BaSr3N2H2 in Cm / r2SCAN shifted to the HSE06 gap / refractive index at 589 nm for light polarized along b: 2.46 / index of refraction along c at a wavelength of 589 nm: 2.46 / refractive index along a* (λ = 589 nm): 2.52
KCdAsCl₆ in P312, #149 / HSE06 / calculated smallest valence-to-conduction band separation at the same k-point: 4.42 eV / calculated Eg (with SOC): 4.29 eV / calculated direct gap Eg,dir with spin-orbit coupling included: 4.32 eV
NbCo₂Al₃ in P4/mmm, #123 / r2SCAN / net magnetic moment μ: 0.0 μB/atom
C24H8O6 in P21/c / r2SCAN+rVV10 / distance to the convex hull: 198 meV atom⁻¹ / cohesive energy of the solid: 6.06 eV atom⁻¹ / ρ: 1.78 g/cm3